formula & case & functional & Wiberg bond order from Ce to the ligand's carboxyl O & lowest Wiberg bond order from Ce to water & highest Wiberg bond order from Ce to water \\
\hline
triply charged cation [Ce(C$_2$HO$_4$)(H$_2$O)$_8$]³⁺ in water & capped square antiprismatic, singlet, ligand bound by 1 carboxyl O, protonated at carboxyl O; ligand, in any protonation state: oxalate & ωB97M-V/SMD//B3LYP-D4 with no outer waters & 0.89 & 0.38 & 0.45 \\